DFT results

| Crystal | Symmetry | System | Method | Remark | Result |
|---|---|---|---|---|---|
| RhF2* → RhF* + F* on Rh(111) | - | - | harmonic transition-state theory on RPBE//rev-vdW-DF2 | no saddle, as the path falls straight to the products | log10 of the forward rate constant in s⁻¹ (200 °C) 11.7; log10 of the forward rate constant in s⁻¹ (300 °C) 12.0; log10 of the forward rate constant in s⁻¹ (400 °C) 12.3; log10 of the backward rate constant in s⁻¹ (300 °C, per site at unit coverages) 11.8 |
| a-InGaZnO4 at a low density of 5.53 g/cm³ | - | O atom (bonded to 2 In and 2 Zn; 3.99 Å from the defect) at interstitial H (charge -1; as a hydroxyl; nearest metals Ga at 2.4 Å, In at 2.6 Å, In at 2.7 Å, Ga at 2.7 Å and Ga at 2.9 Å) | HSE06 on r2SCAN geometries | such values missed their lab check; a learned potential made the glass; metals trap two of the electrons, and in HSE06 such forms are almost never as stable as charge +1; the sign means little, as η is near 1 | quadrupole coupling C_Q of ¹⁷O 0.98 MHz |
| silicon | - | Ge(Si), energetically preferred configuration in each charge state | HSE06 hybrid DFT | - | isotropic principal value of the elastic dipole (positive if it expands the crystal) (charge 0) 1.5 eV |
| O-deficient, Ba-doped monoclinic HfO2 (P21/c), 3.12% of cation sites holding Ba and 1.56% of O sites empty for charge neutrality | - | in-plane cell vectors of the polar phase's (111) plane scaled by -2% biaxial strain, own orientation of lowest energy, one special quasi-random Hf31BaO63 cell | r2SCAN+rVV10 | the monoclinic phase is strongly distorted | volume per cation site 34.41 Å³; mean in-plane stress (positive if tensile) -3.1 GPa |
| single gas-phase pair of neutral Mn and Cs atoms | - | different orbitals for different spins, lowest state found | scalar-relativistic r2SCAN | spin-contaminated, so the true ground state's may differ | net number of unpaired spins (1.5 Å apart) 0.00; net number of unpaired spins (1.6 Å apart) 0.00; net number of unpaired spins (1.8 Å apart) 2; net number of unpaired spins (2.2 Å apart) 4; net number of unpaired spins (2.4 Å apart) 4; net number of unpaired spins (2.6 Å apart) 4 |
| Hf0.5Zr0.5O2:Ga (Pca2₁, 18.8% cation-site substitution, 4.69% of O sites vacant for charge balance) | - | fully relaxed, one Hf13Zr13Ga6O61 SQS, lowest unconstrained polarization switching pathway found for 32 f.u. | r2SCAN+rVV10 | - | volume per cation site (at the transition state) 32.71 Å³; calculated band gap (at the transition state) 3.81 eV |
| rutile SnO2 | P42/mnm | interstitial Ag | r2SCAN with HSE06 band edges + a hydrogenic model with r2SCAN's band mass | a lower state may be missing; less sure for a partly filled d or f shell; the host's gap may be too narrow | transition level above valence band (+1/0) 2.83 eV; transition level below conduction band (+1/0) 0.02 eV |
| single gas-phase pair of neutral Zn and Zr atoms | - | zero of energy at infinitely separated atoms, lowest electronic state obtained | scalar-relativistic PBE0 | not checked against measurements | interaction energy (0.3 Å apart) 7739.3 eV; interaction energy (0.35 Å apart) 5198.6 eV; interaction energy (0.4 Å apart) 3620.8 eV; interaction energy (0.45 Å apart) 2575.9 eV; interaction energy (0.5 Å apart) 1888.4 eV; interaction energy (0.6 Å apart) 1045.4 eV |
| gas-phase reaction BiCl2 → BiCl + Cl | - | - | a collision-limit estimate on ωB97M(2)//PBE0-D3(BJ) | not checked against measurements; spin-orbit coupling is treated only roughly | log10 of an upper bound on the high-pressure rate constant in s⁻¹ (200 °C) -13.1; log10 of an upper bound on the high-pressure rate constant in s⁻¹ (300 °C) -8.2; log10 of an upper bound on the high-pressure rate constant in s⁻¹ (400 °C) -4.7 |
| β-Si3N4 | P63/m | As on Si's site, charge -2, spin 1/2, about C1 symmetry, nucleus: As with 2 N at 1.88 to 1.91 Å, part of the defect and with the most spin | r2SCAN on HSE06 geometries | this charge is never the stable one; the isotropic part lacks core polarization; in a test radical the isotropic part was over 25% off the all-electron value | isotropic ⁷⁵As hyperfine coupling a 142 MHz; axial ⁷⁵As hyperfine coupling b (A∥ = a + 2b) 246 MHz |
| Ru(CH2CHCH2)(CH2CCH2) adsorbed on Ru(0001) | - | - | rev-vdW-DF2 | - | shortest bond from adsorbate Ru to surface Ru 2.35 Å; shortest bond from adsorbate C to surface Ru 2.16 Å; longest C-C bond length within the adsorbate 1.46 Å; longest Ru-C bond length within the adsorbate 2.10 Å; C-H bond length within the adsorbate 1.15 Å |
| H_i near the SiO2/Si(001) interface in model 3 | - | 8.3 Å from interface 1 into the Si, q = +1: bonded to 2 Si, q = -1: bonded to 1 Si | HISS | one site in one model; shallow levels aren't counted | stable charge with the Fermi level at the VBM of Si 1 e; stable charge with the Fermi level at the CBM of Si -1 e |
| SiOCH model surface of methylated a-SiO2 (2.8 Si-CH3/nm², 1.4 OH/nm²) | - | reaction O-H* + HfCp(NMe2)3 → O-Hf(C5H5)(NMe2)2* + HNMe2 (HfCp(NMe2)3 = (cyclopentadienyl)tris(dimethylamido)hafnium), 1.45 nm² of surface per supercell | r2SCAN+rVV10 | one patch of a glass that a learned potential made; the slab may have a lower form | H-N distance at the transition state (a bond that the reaction forms) 1.31 Å; Hf-O distance at the transition state (a bond that the reaction forms) 3.50 Å; O-H distance at the transition state (a bond that the reaction breaks) 1.16 Å; Hf-N distance at the transition state (a bond that the reaction breaks) 2.16 Å; lower bound on the transition state's imaginary frequency 359 cm-1; zero-point correction to the transition-state energy (relative to the separated reactants) -0.03 eV |
| gaseous HMe-amd | - | HMe-amd: N,N'-dimethylacetamidine | PBE0-D3(BJ) | - | shortest C-H distance 1.090 Å; longest C-H distance 1.10 Å; shortest C-N distance 1.270 Å; longest C-N distance 1.44 Å; C-C distance 1.50 Å; N-H distance 1.00 Å |
| H-terminated Si0.5Ge0.5(100)-(2×1) surface with one H per dimer atom | - | etch step (*Ge)(*GeH)(*Si)SiF + HF(g) + H2O(g) → (*Ge)(*Si)SiF2 + *GeH2 + H2O(g) (HF breaking the Si-Ge dimer bond, with H2O as the proton's relay), one Si at the site coordinated before the step to F at 1.61 Å, Si at 2.36 Å and Ge at 2.39 and 2.45 Å, 1.22 nm² simulation cell | RPBE//r2SCAN+rVV10 | r2SCAN+rVV10 missed its lab check on barriers; a higher saddle may lie on the way; a lower path may exist; one random arrangement of the alloy; the saddle covers only a later part of the step; the saddle covers only part of the step | reverse barrier (from the adsorbed products) 1.79 eV |
| the gas-phase reaction TeH(NEt2) → TeH(NHEt) + C2H4 | - | - | transition-state theory on PBE0-D3(BJ) | not checked against measurements | log10 of the high-pressure rate constant in s⁻¹ (200 °C) -14.2; log10 of the high-pressure rate constant in s⁻¹ (300 °C) -9.4; log10 of the high-pressure rate constant in s⁻¹ (400 °C) -5.9 |
| rock salt GaN with Gd on 4.17% of the cation sites | - | stress-free, one quasi-random Ga46Gd2N48 cell | DFT-LDA | the same calculation in r2SCAN+rVV10 missed its lab check | energy relative to the wurtzite phase 811.1 meV per formula unit |
| Au | Fm-3m | W on Au's site at the top of the slip by 1/6[11-2] on (111) | r2SCAN meta-GGA | - | magnetic moment of W (on the site nearest the fault plane) 1.44 μB; magnetic moment of W (far from the fault) 1.24 μB |
| anatase TiO2 (101) surface without adsorbates | - | etch step COF2(g) → COF (on 1 O and 1 Ti) + F (on 1 Ti) (COF2 breaking its C-F bond), simulation box with 1.16 nm² in-plane area | r2SCAN+rVV10 | the saddle covers only a later part of the step; charges from the smooth valence density | Bader charge of the reacting Ti atom at the transition state 2.31 e; Bader charge of the reacting O atom at the transition state -1.24 e; Bader charge of the reacting C atom at the transition state 2.35 e; Bader charge of the reacting F atom at the transition state -0.64 e |
| aqueous Si-N scission with HF as the etching species (Si(NH2)3-NHSi(CH3)3 cluster for SiCN) | - | microsolvated by 3 extra waters, 1 mol/L etchant, associative route | r2SCAN-D4/SMD//B3LYP-D4 | this method missed its lab check; in ωB97M-V/SMD it lies below a neighboring minimum, so is no barrier from that side | Gibbs energy of the second transition state relative to the separated reactants (H transfer, 25 °C) -27.2 kJ/mol |
| an extra N atom in amorphous Ta2N | - | mean over cells, at the most stable site | r2SCAN meta-GGA | a learned potential made the glass | distance from N to the nearest host atom 2.11 Å; coordination number of N 5.7 |
| clean TiN(100) slab | - | C atom (bonded to 3 H and C; one of 3 alike) of intact adsorbed AlEt3, surface concentration Γ = 0.86 nm⁻² | r2SCAN on r2SCAN+rVV10 geometries | the hole is probably overscreened in this small cell | Bader charge of C (with the core hole, counting its charge) -1.12 e; adsorbate's gain of Bader electrons with the core hole (which overstates the charge transfer) 0.45 |
| gaseous bis(acetylacetonato)palladium (Pd(acac)2) | - | O atom (bonded to C and Pd; one of 4 alike), gas phase, single molecule | HSE06 ΔSCF on r2SCAN+rVV10 geometries | its lab check passed, but lacked some of these elements | core-level O 1s binding energy (from the vacuum level, calibrated to one measured line) 537.09 eV; core-level O 1s binding-energy shift (relative to O bonded to 2 H in gaseous H2O) -2.81 eV |
| intermetallic CoBe12 | I4/mmm | at the r2SCAN equilibrium geometry | HSE06 + Boltzmann transport with a constant mean free path | the same calculation in r2SCAN missed its lab check | ordinary weak-field Hall coefficient at 295 K (negative if electron-like) (field along a) 5.27 ×10⁻¹⁰ m³/C; ordinary weak-field Hall coefficient at 295 K (negative if electron-like) (field along c) -5.02 ×10⁻¹⁰ m³/C; ordinary weak-field Hall coefficient at 295 K (negative if electron-like) (averaged over directions) 1.84 ×10⁻¹⁰ m³/C |